Computed values

Q: What does PBEsol give for intermetallic Ru2NiAl [Fm-3m, No. 225] (remark: without LO-TO splitting)?
A: The highest-frequency Γ mode without LO–TO splitting is 350 1/cm.